Calculated properties

| Crystal | System | Functional | Remark | Energy of the conduction valley at K relative to the valley between Γ and K (undoped host) [eV] | Change on doping in the energy of the conduction valley at K relative to the valley between Γ and K [eV] |
|---|---|---|---|---|---|
| 2H-MoS2 (P63/mmc) with a substitutional Cl_S density of 5.8×10²⁰ cm⁻³ (1.56% of the S sublattice) | bulk layered crystal, periodic array of neutral dopants, at the undoped r2SCAN+rVV10 lattice, site symmetry m, no spin-orbit coupling | TASK on r2SCAN+rVV10 geometries | not checked against measurements; another form is close in energy, and other methods may prefer it | -0.072 | -0.004 |